r2SCAN + T-matrix and Boltzmann transport predicts that Cr substituting for Si in 3C-SiC (charge +2, no free-carrier scattering, 1e20 defects/cm³) (remark: this method missed its lab check on dopants that give free carriers; the defect's scattering is probably a little low; may not be converged in the phonon mesh) has a κ_lat at 300 K with the defect modeled as a pure force-constant perturbation of 355 W/m·K.